Calculated properties

1. zinc-blende Si0.5Ge0.5, F_i–Sb_Si, an ordered alloy, charge 0, Cs symmetry, atom: the defect's F, with 1 Si as neighbours: r2SCAN meta-GGA (remark: the defect has a further local mode, which wasn't calculated) highest local vibrational mode (LVM) frequency with only this atom allowed to move 302 cm⁻¹, single-atom vibrational frequency along the axis of intermediate stiffness with all other atoms frozen 254 cm⁻¹, Einstein-oscillator wavenumber ν̃_E for one atom vibrating along its axis of smallest force constant in an otherwise rigid lattice 237 cm⁻¹
2. Hf0.25Zr0.75O2:Sr (Pca2₁, 6.25% cation-site substitution, 3.12% of O sites vacant for charge balance), fully relaxed, single Zr23Hf7Sr2O62 SQS: r²SCAN+rVV10 mean Born dynamical charge of Sr 2.64 e, mean Born dynamical charge of Zr 5.29 e, mean Born dynamical charge of Hf 5.22 e, mean Born dynamical charge of O -2.64 e
3. rutile TiO2 (P42/mnm), point defect Ru_Ti, spin state with total moment 2 μB for defect charge 0 and 1 μB for defect charge -1: HSE06 hybrid DFT (remark: depends on the cell's size; such barriers missed their lab check, and real ones can be far lower) classical barrier for electron capture at charge state 0 (configuration-coordinate diagram) 0.12 eV, electron capture barrier from Marcus theory (initial charge state 0) 0.10 eV
4. monoclinic ZrO2 (P21/c), O_i–Cl_O, charge -2, spin 1/2, on the O site with 3 Zr at a mean 2.09 Å, about C1 symmetry, nucleus: Zr with 7 O at 2.05 to 2.21 Å, 3.38 Å from the atom with the most spin: HSE06 hybrid DFT (remark: not checked against measurements) ⁹¹Zr nuclear quadrupole coupling constant (NQCC) -28.3 MHz, ηQ 0.49
5. TiSi2 (Fddd), randomly placed S atoms on Si sites, defect-to-lattice-site ratio 11.9:100, corresponding to 18% of the silicon positions: r²SCAN on PBEsol geometries estimated relative weight of Ti states in the Fermi-level PDOS 77 %, estimated relative weight of Si states in the Fermi-level PDOS 17 %, estimated relative weight of S states in the Fermi-level PDOS 6 %
6. In-Ga-Zn oxide (amorphous, 5:1:6 metal atomic ratio), In atom (bonded to 6 O; 2.66 Å from the defect) at interstitial H (charge +1; as a hydroxyl; nearest metals In at 2.6 Å, In at 2.7 Å, In at 2.7 Å, Zn at 2.9 Å and Ga at 2.9 Å): r2SCAN meta-GGA (remark: not checked against measurements; a learned potential made the glass; includes a lasting rearrangement of the glass; without the cell's charged background, about 0.2 eV higher per unit of positive charge; with the core hole its sign may differ) initial-state contribution to the In 1s binding energy shift from the average over In atoms in the defect-free film -0.03 eV, initial-state chemical shift of the In 1s XPS binding energy from the same atom's defect-free value 0.35 eV
7. the transition state in the aqueous oxidation of the Si-Si bond of Si(SiH3)(OH)2-SiH3 (a cluster model of silicon) by H2O2, no further explicit waters, etchant at 1 mol/L, one-step oxidation; at this point: 2 Si-O bonds form, Si-Si breaks, O-O breaks and H transfer: ωB97M-V/SMD//B3LYP-D4 (remark: probably too high, as this functional overestimates saddles with a long O-O bond) Si–Si(leaving group) Wiberg bond index 0.65, partial charge on the central Si from IAO population analysis 1.22 e, IAO-derived partial atomic charge on the Si being displaced 0.34 e, Wiberg bond order of the Si–O bond being formed 0.35
8. amorphous Ga-Zn mixed oxide with a molar Ga-to-Zn ratio of 1:5, Zn atom (bonded to 4 O at 1.91 to 2.12 Å), quenched structure 4, no defects: HSE06 on r²SCAN geometries (remark: such values missed their lab check; a learned potential made the glass) ⁶⁷Zn C_Q 23.5 MHz
9. OH-terminated α-Al2O3(0001) with 15.3 bridging OH nm⁻², band of the C-C stretch of CH3 bonded to C (one mode per cell) at the reacting site after the step O-SiMe3* + ZnEt2 → O-ZnEt* + SiMe3Et (earlier: SiMe3(NMe2) binds at O-H and loses NMe2 as HNMe2), A_cell = 1.4 nm²: GGA-PBEsol (remark: not checked against measurements; another conformer than in r2SCAN+rVV10; the product may have lower forms) out-of-plane IR intensity per cell 0.4 km/mol
10. second transition state in the aqueous cleavage of the Ge-O bond of Ge(OH)3-OSiH3 (a cluster model of SiGe's oxide) by F⁻, 2 further explicit waters, etchant at 1 mol/L, associative path; at this point: Ge-O breaks: ωB97M-V/SMD//B3LYP-D4 Ge–O(leaving group) Wiberg bond index 0.10, partial charge on the central Ge from IAO population analysis 1.80 e, IAO-derived partial atomic charge on the O being displaced -1.05 e
11. W2N (I41/amd), Pd on N's site: r2SCAN meta-GGA Bader charge on Pd -1.04 e, local magnetic moment on Pd 0 μ_B, relaxation volume ΔV_rel 17.6 Å^3, minimum Pd-W distance 2.28 angstrom, minimum Pd-N distance 2.84 angstrom
12. amorphous Ga-Zn mixed oxide with a molar Ga-to-Zn ratio of 1:1, O atom (bonded to 1 Ga and 3 Zn at 1.84 to 2.24 Å), quenched structure 4, no defects: r2SCAN meta-GGA (remark: such values missed their lab check; a learned potential made the glass; the sign means little, as η is near 1) ¹⁷O NMR quadrupolar coupling parameter C_Q 3.25 MHz, asymmetry parameter η of the electric field gradient tensor 0.92